At the r2SCAN level, Ga2LaPd (space group No. 63) shows a bulk modulus K of 68 GPa. At the r2SCAN level, Ir2MnRhSi2 (space group No. 6) shows a bulk modulus K of 196 GPa. According to r2SCAN, CdGe2Li4Pd (space group No. 115) has a bulk modulus K of 61 GPa. At the r2SCAN level, BeCoFe2Si2 (space group No. 139) shows a bulk modulus K of 259 GPa. Experiment gives LiF (NaCl structure, Fm-3m) a bulk modulus of 66.51 GPa (ultrasonic). At the r2SCAN+rVV10 level, lithium fluoride (space group No. 71) shows a bulk modulus K of 31 GPa. At the r2SCAN+rVV10 level, KNa3P6 (space group No. 42) shows a bulk modulus K of 26 GPa. At the r2SCAN+rVV10 level, molybdenum dichloride dioxide (space group No. 36) shows a bulk modulus K of 18 GPa. According to r2SCAN+rVV10, AgGeSc (space group No. 216) has a bulk modulus K of 97 GPa. According to PBE, Br4ILiNa4 (space group No. 36) has a bulk modulus K of 17 GPa. At the r2SCAN level, L12 Co3Ti (without spin polarization) shows a bulk modulus K of 239 GPa. At the r2SCAN+rVV10 level, Sb2C6AsF9 (space group P1) shows a bulk modulus K of 50 GPa. At the r2SCAN level, LaRhZn (space group No. 62) shows a bulk modulus K of 89 GPa. At the r2SCAN level, PPt2Zn (space group No. 4) (without spin polarization) shows a bulk modulus K of 158 GPa. At the r2SCAN+rVV10 level, Cu2KNaO4 (space group No. 59) shows a bulk modulus K of 49 GPa. At the r2SCAN level, O4PbRbV (space group No. 173) shows a bulk modulus K of 29 GPa. According to r2SCAN+rVV10, Cl3HfN3Ti2 (space group No. 13) has a bulk modulus K of 49 GPa. According to r2SCAN+rVV10, 2-MnP4 (space group P-1) has a bulk modulus K of 148 GPa. According to r2SCAN, Be2CoNi (space group No. 123) has a bulk modulus K of 208 GPa. At the r2SCAN+U level, CrMgO2 (space group No. 13) shows a bulk modulus K of 149 GPa. According to r2SCAN, CaPb (space group No. 123) has a bulk modulus K of 39 GPa. At the r2SCAN level, RbCa2Ta3O10 (space group P4/mmm) shows a bulk modulus K of 103 GPa. At the PBE level, vanadium(III) oxyfluoride (space group No. 14) shows a bulk modulus K of 143 GPa. According to r2SCAN, cubic vanadium carbide has a bulk modulus K of 323 GPa. At the PBE level, CrCoB2 (space group Pmmn) shows a bulk modulus K of 301 GPa.